Simulation summary

| Formula | Symmetry | Method | Result |
|---|---|---|---|
| BaPt2O3 | Cmmm, orthorhombic | HSE06 hybrid DFT | calculated minimum vertical gap between the valence and conduction bands 1.96 eV |
| Cs2PtH4 | I4/mmm, tetragonal | r2SCAN meta-GGA | formation enthalpy -0.48 eV/atom |
| HgCd4Se5 | P3m1, trigonal | r2SCAN+rVV10 | formation enthalpy -0.62 eV/atom |
| Ni2SbTe | P-6m2, hexagonal | r2SCAN meta-GGA | formation enthalpy -0.20 eV/atom |